DFT results

DFT (LDA) run on PtNi2Cu2Al5 (11-20) surface (P3m1, no. 156), 4.0 Å film finished: average DOS within approximately ±0.2 eV of the Fermi level = 0.616 states/eV per atom
DFT-PBE run on KLaTi2O6 (Amm2, no. 38), neutral oxygen-site vacancy (site 3 of 3), 30-atom cell (remark: doubtful) finished: M_tot per cell = 0.050 μB